Computed values

Compound  System  Method  Remark  Result
amorphous InGaZnO4 with a low mass density of 5.53 g cm⁻³  O atom (bonded to 1 In, 1 Ga and 1 Zn; 3.23 Å from the defect) at interstitial H (charge +1; as a hydroxyl; nearest metals Ga at 2.3 Å, Ga at 2.3 Å, Zn at 2.5 Å, In at 2.9 Å and In at 3.0 Å)  LAK on r2SCAN geometries  such values missed their lab check; a learned potential made the glass; includes a lasting rearrangement of the glass  NQCC C_Q for ¹⁷O 4.66 MHz
Ge-doped GaN (P63mc, 2.08% of N sites substituted, 9.2×10²⁰ cm⁻³)  periodic dopants in charge state q = 0, undoped lattice parameters from r2SCAN, w/o SOC  LAK on r2SCAN geometries  not checked against measurements; the valence band edge is ill-defined  calculated mean energy of the majority-spin Ge p level in the gap (above the valence band edge) 0.68 eV; calculated bottom of the majority-spin Ge p level in the gap (above the valence band edge) 0.57 eV; calculated top of the majority-spin Ge p level in the gap (above the valence band edge) 0.74 eV; fractional occupation of the in-gap Ge p level in the majority spin channel 100 %; share on Ge of the majority-spin Ge p level in the gap 29 %
unsupported (111) nanosheet comprising 4 cationic layers of orthorhombic Pbcn-HfO2  pristine surface, indexed using lattice parameters 4.9, 5.7 and 5.2 Å  r2SCAN+rVV10  not checked against measurements; it may have no barrier to the lower form; only metastable; the k-mesh can miss a band edge  electron affinity from the bulk CBM, averaged over both surfaces 2.47 eV
splitting of a free SnF2I molecule into neutral SnFI and F fragments  -  CCSD(T)//ωB97X-D3(BJ)  not checked against measurements  bond dissociation energy at 0 K 2.97 eV
amorphous Al2O3 with 7.2 OH per nm²  reaction O-[C3H9Si]* + MoCp2H2 → O-MoH(C5H5)2* + [C3H9Si]H (MoCp2H2 = bis(cyclopentadienyl)dihydridomolybdenum) at a full inhibitor layer of (dimethylamino)trimethylsilane (bound by SiMe3(NMe2) + H* → SiC3H9* + C2H7N; 2.7 per nm²), less one molecule per cell,, 1.11 nm² cell, gas at 10 Pa  transition-state theory on rev-vdW-DF2//r2SCAN+rVV10  not checked against measurements; from a constrained structure, not a true saddle; one patch of a glass that a learned potential made; the slab has a lower form; with estimated vibrations  log10(net TOF / s⁻¹) at 150 °C, without competing reactions -31.2; log10(net TOF / s⁻¹) at 250 °C, without competing reactions -25.4; log10(net TOF / s⁻¹) at 350 °C, without competing reactions -21.5
Si-C bond scission in Si(OH)3-CH3 (low-k SiCOH cluster model) by aqueous F⁻ in the presence of NH4⁺  extra explicit H2O: 3, etchant: 1 mol/L, preassociated, mechanism: associative  ωB97M-V/C-PCM//B3LYP-D4  this method missed its lab check  complexation free energy at 25 °C (reactant complex minus separated reactants) 7.9 kJ/mol; activation free energy from the separated reactants to the first transition state (Si–F bond formation) at 25 °C 50.7 kJ/mol; ΔG(INT) vs. separated reactants (adduct, 25 °C) 38.2 kJ/mol; Gibbs free energy of TS2 (Si–C bond cleavage with H transfer) relative to the separated reactants at 25 °C 162.1 kJ/mol; ΔG(separated reactants → product complex) at 25 °C -69.3 kJ/mol
the aqueous equilibrium [Cd(NH2OH)(H2O)5]²⁺ + NH2OH ⇌ [Cd(NH2OH)2(H2O)5]²⁺  ligand, in any protonation state: hydroxylamine  ωB97M-V/C-PCM//B3LYP-D4 with no outer waters  the same calculation in ωB97M-V/SMD missed its lab check  log10 of the association constant at 25 °C -0.3
cyclo[C(CHCH2)CHCHCHCH]* + O* → cyclo[C(CHCH)CHCHCHCH]* + OH* on Ni(111)  -  optB88-vdW//rev-vdW-DF2  not checked against measurements  reaction energy relative to isolated adsorbed species, without coadsorbate interactions 0.24 eV
surface reaction HCO(a) → CH(a) + O(a) on the N termination of ε-TaN(10-11)  -  RPBE//rev-vdW-DF2  not checked against measurements  reaction energy relative to isolated adsorbed species, without coadsorbate interactions -1.53 eV
amorphous SiC:H dielectric whose H atomic fraction is 42% (represented by Si40C44H60)  one N2 molecule, at the minimum-energy site of one simulation cell, centre 2.9 Å from the closest atom of the guest-free glass, closest contact N···H = 2.61 Å  r2SCAN+rVV10  not checked against measurements; the glass is a bond-switching model  incorporation energy relative to the isolated gas species (negative if bound) -0.32 eV; zero-point energy correction to the solution energy 0.02 eV
wurtzite AlN with Sc on 25% of the cation sites  (0001) film at -1% biaxial strain, one quasi-random Al36Sc12N48 cell, uniform polarization reversal through the layered hexagonal structure  DFT-PBEsol  the same calculation in r2SCAN+rVV10 missed its lab check; real films switch at far lower fields  homogeneous-switching coercive field from the path's steepest slope, forward 28.2 MV/cm; intrinsic coercive field from max. dE/dP along the path, backward switching 28.0 MV/cm
gas-phase ion-pair dissociation e⁻ + SiO(OH) → Si(OH)⁺ + O⁻ + e⁻  -  r2SCAN-D4//ωB97X-D3(BJ)  not checked against measurements  thermochemical reaction threshold ΔE(0 K) 11.23 eV